Compound, Symmetry, System, Theory, Theoretical VBM–CBM gap [eV]
triclinic SnKS3, "P-1, no. 2", "(001) in-plane biaxial strain of -4.5%, no out-of-plane cell relaxation", r2SCAN meta-GGA, 1.69